Simulation summary

- monoclinic In2Ag6Au3 (C2/m, No. 12): rVV10 density of states within about 0.4 eV of the Fermi level 0.280 states/eV per atom
- cubic Pd2La (Fd-3m, No. 227): HSE calculated band gap 0.00 eV
- orthorhombic Ga2Mg5La (Immm, No. 71): SevenNet-0 (machine-learned potential) bulk modulus 40 GPa
- MnAs2O6 (P-31m), spins 120° spiral: GGA-PBEsol largest spin moment on one atom 4.477 μB, energy relative to the parallel start -15.25 meV per Mn atom